Simulation summary

Crystal & Space group & Case & Theory & Remark & Result \\
\hline
tetragonal As1 Cu2 O4 & I41/amd, #141 & tin-for-arsenic substitution, site fraction 1/4 & r2SCAN & - & substitution energy -0.8 eV \\
(100) orthorhombic Ga3 Y4 Zn1 surface & Imm2, #44 & 6.0-Å-thick slab & r2SCAN+rVV10 & - & work function 3.3 eV \\
monoclinic ordered TaMoS0.5Se3.5 & Pm, #6 & iodine-for-selenium substitution (site 4 of 7), site fraction 1/14 & r2SCAN+D3(BJ) & - & lattice constant a 5.850 Å; lattice constant b 3.374 Å; lattice constant c 13.00 Å; mean distance from the doped site to its 3 nearest neighbours 2.789 Å; change in volume per atom 2.077 % \\
(100) tetragonal Al8 Rh1 surface & I4/mmm, #139 & 4.2-Å-thick slab & WC & - & work function 4.0 eV \\
Hf2Se3Te & Pm & sheet, 1 layer & HSE06+D3 & - & ionization energy 5.4 eV \\
Ti5V3C2N2 & Cm & (010) surface, 6.8 Å film & r2SCAN & doubtful: differences from other cells or methods may come from unequal k-meshes, smearings or other settings & largest spin moment on one atom 1.002 μB \\
(0001) rhombohedral Ru surface & R-3m, #166 & 4.3-Å-thick slab & OFR2 & - & density of states within about 0.2 eV of the Fermi level 1.367 states/eV per atom \\
(001) tetragonal Cd1 Sn4 Te5 surface & I4/mmm, #139 & 15.5-Å-thick slab & r2SCAN & - & surface energy 0.2 J/m2 \\
Br6 Ca2 Mn1 & - & selenium-for-bromine substitution (next to 2 Ca and 1 Mn) in a sheet, site fraction 1/18 & LDA & - & net spin moment of the cell 14 μB; largest spin moment on one atom 4.791 μB \\
monoclinic Ga1 Ni2 S3 & Cc, #9 & neutral gallium-on-nickel antisite defect (site 2 of 2), vs. pure elements, 36 atoms/cell & rVV10 & doubtful: it includes the strain energy of another functional's geometry & formation energy -0.1 eV \\
titanite-type CaGe2O5 & C2/c, #15 & iridium-for-calcium substitution, site fraction 1/4 & r2SCAN & - & substitution energy 9.1 eV \\
cubic As1 Ni1 S1 & P213, #198 & neutral nickel vacancy, vs. pure elements, 24 atoms/cell & LDA & doubtful: it includes the strain energy of another functional's geometry & formation energy 2.1 eV \\
CsCdZn3As3 & Pmm2 & neutral Cd interstitial, 32-atom cell, from the pure elements & optPBE-vdW & doubtful: it includes the strain energy of another functional's geometry & formation energy 2.3 eV \\
orthorhombic ordered In0.25Al0.75P0.5Sb0.5 & Cmm2, #35 & silicon-for-antimony substitution, site fraction 1/8 & PET-OMAD-S+D3(BJ) (machine-learned potential) & - & substitution energy 0.7 eV \\
tetragonal Al3 Ba1 Ga4 & P4/mmm, #123 & - & HSE06 & - & elastic constant C33 129.4 GPa; elastic constant C44 47.48 GPa; Poisson's ratio (Hill average) 0.227 \\
(10-10) trigonal Mn1 Ni3 Zn2 surface & P-3m1, #164 & 3.5-Å-thick slab & PBEsol & - & density of states within about 0.2 eV of the Fermi level 0.514 states/eV per atom; spin polarisation near the Fermi level 2.24 % \\
(110) tetragonal Au2 Ge2 Sr1 surface & P4/nmm, #129 & 8.9-Å-thick slab & PET-OMat-S (machine-learned potential) & - & surface energy 0.6 J/m2 \\
monoclinic Bi1 Cu1 O3 & P21/c, #14 & - & PBEsol & - & bulk modulus 41 GPa \\
tetragonal ordered Mg0.5Cd0.5SiP2 & I-4, #82 & - & mBJ & - & calculated widest gap near the Fermi level 2.195 eV; calculated gap between filled and empty levels 2.195 eV \\
TiRh8 & I4/mmm & - & PBEsol & - & density of states within about 0.2 eV of the Fermi level 1.270 states/eV per atom; shear modulus (Hill average) 150.1 GPa; Young's modulus (Hill average) 381.2 GPa; elastic constant C11 501.4 GPa; elastic constant C12 117.7 GPa; elastic constant C13 210.6 GPa \\
tetragonal Nb8 Pd1 & I4/mmm, #139 & - & MACE-MPA-0 (machine-learned potential) & - & shear modulus (Hill average) 33.43 GPa; Young's modulus (Hill average) 94.38 GPa; elastic constant C11 257.5 GPa; elastic constant C12 143.4 GPa; elastic constant C13 137.8 GPa; elastic constant C33 247.3 GPa \\
epsilon-InSe & - & ruthenium-for-selenium substitution (site 1 of 2), site fraction 1/16 & TASK & - & net spin moment of the cell 2 μB; largest spin moment on one atom 1.890 μB \\
rhombohedral Ba1 Li2 Mg2 Si2 & R-3m, #166 & gallium-for-lithium substitution, site fraction 1/14 & r2SCAN & - & density of states within about 0.4 eV of the Fermi level 0.117 states/eV per atom \\
(010) monoclinic Co1 Si2 Y2 surface & C2/m, #12 & 4.1-Å-thick slab & PBEsol+DMFT & - & largest lasting moment of a d shell in the paramagnet 0.321 μB; largest instantaneous moment of a d shell 1.439 μB; mass enhancement of the quasiparticles 1.164 \\